First-principles data

## GaN, Cu at the Ga position, charge -1, spin 1/2, about Cs symmetry, nucleus: N with 3 Ga at 1.92 Å and 1 Cu at 1.96 Å, 1.96 Å from the atom with the most spin
DD-PBE0 on HSE06 geometries results
¹⁴N isotropic hyperfine coupling constant: 26.3 MHz
axial part b of the ¹⁴N hyperfine interaction (A∥ = a_iso + 2b): 8.20 MHz
¹⁴N nuclear quadrupole coupling constant: 0.33 MHz
net unpaired spin inside the atomic Voronoi polyhedron: 0.163 electrons

## beta-Si₃N₄, complex formed by a vacancy on the N sublattice and a vacancy on the Si sublattice, charge 0, spin 1/2, on the N site with 3 Si at a mean 1.73 Å, about Cs symmetry, nucleus: N with 3 Si at 1.70 to 1.75 Å, 2.7 Å from the atom with the most spin, mean of 2 alike
r²SCAN on HSE06 geometries results
remark: in a test radical the isotropic part was over 25% off the all-electron value
¹⁴N isotropic hyperfine coupling constant: 7.00 MHz
axial part b of the ¹⁴N hyperfine interaction (A∥ = a_iso + 2b): 2.73 MHz

## BN [F-43m], interstitial B, charge 0, spin 1/2, about C2v symmetry, nucleus: N with 4 B at 1.52 to 1.58 Å, 2.23 Å from the atom with the most spin, mean of 4 alike
HSE06 results
¹⁴N isotropic hyperfine coupling constant: 8.80 MHz
axial part b of the ¹⁴N hyperfine interaction (A∥ = a_iso + 2b): 1.19 MHz
¹⁴N nuclear quadrupole coupling constant: -0.80 MHz
η: 0.51
net unpaired spin inside the atomic Voronoi polyhedron: 0.019 electrons
s-orbital spin population in the atom's PAW sphere: 0.003 electrons

## beta-SiC, N in an interstitial position, 3C polytype, charge +2, spin 1/2, about C2v symmetry, nucleus: N with 1 C at 1.26 Å and 2 Si at 1.85 Å, part of the defect and with the most spin
PBEsol on HSE06 geometries results
¹⁴N isotropic hyperfine coupling constant: 11.2 MHz
axial part b of the ¹⁴N hyperfine interaction (A∥ = a_iso + 2b): 22.9 MHz
¹⁴N nuclear quadrupole coupling constant: 2.09 MHz
net unpaired spin inside the atomic Voronoi polyhedron: 0.413 electrons

## Si2N2O [Cmc21], F on O's site next to a vacancy of N, charge -1, spin 1/2, about C1 symmetry, nucleus: N with 3 Si at 1.69 to 1.82 Å, 1.82 Å from the atom with the most spin
DD-PBE0 on HSE06 geometries results
¹⁴N isotropic hyperfine coupling constant: 28.6 MHz
axial part b of the ¹⁴N hyperfine interaction (A∥ = a_iso + 2b): 2.12 MHz
¹⁴N nuclear quadrupole coupling constant: -2.04 MHz
net unpaired spin inside the atomic Voronoi polyhedron: 0.053 electrons

## Si, N in an interstitial position, charge 0, spin 1/2, about Cs symmetry, nucleus: N with 3 Si at 1.73 to 1.78 Å, part of the defect, 1.73 Å from the atom with the most spin
PBEsol on HSE06 geometries results
remark: rough, as it's sensitive to the k-mesh
¹⁴N isotropic hyperfine coupling constant: 3.23 MHz
axial part b of the ¹⁴N hyperfine interaction (A∥ = a_iso + 2b): 0.60 MHz

## ZnO, complex formed by N at the O position and a vacancy on the O sublattice, charge +2, spin 1/2, about Cs symmetry, nucleus: N with 4 Zn at 1.88 to 2.07 Å, part of the defect and with the most spin
PBEsol on HSE06 geometries results
¹⁴N isotropic hyperfine coupling constant: 13.4 MHz
axial part b of the ¹⁴N hyperfine interaction (A∥ = a_iso + 2b): 20.6 MHz
¹⁴N nuclear quadrupole coupling constant: 3.07 MHz
net unpaired spin inside the atomic Voronoi polyhedron: 0.451 electrons

## AlN, P at the Al position, charge -3, spin 1/2, about C1 symmetry, nucleus: N with 4 Al at 1.85 to 1.94 Å, 3.07 Å from the atom with the most spin
r²SCAN on HSE06 geometries results
remark: this charge is never the stable one; in a test radical the isotropic part was over 25% off the all-electron value
¹⁴N isotropic hyperfine coupling constant: 17.2 MHz
axial part b of the ¹⁴N hyperfine interaction (A∥ = a_iso + 2b): 1.93 MHz

## monoclinic HfZrO₄ [Pc], N in an interstitial position, polar orthorhombic phase, Hf and Zr in alternate (001) planes, charge -2, spin 1/2, about C1 symmetry, nucleus: N with 1 O at 2.05 Å, 2 Zr at 2.11 to 2.27 Å and 2 Hf at 2.11 to 2.46 Å, part of the defect and with the most spin
DD-PBE0 on HSE06 geometries results
remark: this charge is never the stable one
¹⁴N isotropic hyperfine coupling constant: 18.2 MHz
axial part b of the ¹⁴N hyperfine interaction (A∥ = a_iso + 2b): 31.1 MHz
¹⁴N nuclear quadrupole coupling constant: 4.65 MHz
net unpaired spin inside the atomic Voronoi polyhedron: 0.635 electrons

## monoclinic HfO₂, complex formed by N at the O position and F in an interstitial position, charge -1, spin 1/2, on the O site with 3 Hf at a mean 2.08 Å, about C1 symmetry, nucleus: N with 3 Hf at 2.10 to 2.15 Å and 1 F at 2.15 Å, part of the defect and with the most spin
PBEsol on HSE06 geometries results
remark: this charge is never the stable one
¹⁴N isotropic hyperfine coupling constant: 21.0 MHz
axial part b of the ¹⁴N hyperfine interaction (A∥ = a_iso + 2b): 33.9 MHz
¹⁴N nuclear quadrupole coupling constant: 5.07 MHz
net unpaired spin inside the atomic Voronoi polyhedron: 0.722 electrons

## zinc-blende SiGe [F4̄3m], N at the Si position, an ordered alloy, charge 0, spin 1/2, about Td symmetry, nucleus: N with 4 Ge at 2.11 to 2.13 Å, part of the defect, 2.11 Å from the atom with the most spin
HSE06 results
¹⁴N isotropic hyperfine coupling constant: 221 MHz
axial part b of the ¹⁴N hyperfine interaction (A∥ = a_iso + 2b): 0.00 MHz
¹⁴N nuclear quadrupole coupling constant: 0.00 MHz
net unpaired spin inside the atomic Voronoi polyhedron: 0.078 electrons
s-orbital spin population in the atom's PAW sphere: 0.066 electrons
p-projected spin magnetization within the atom's PAW sphere: -0.013 electrons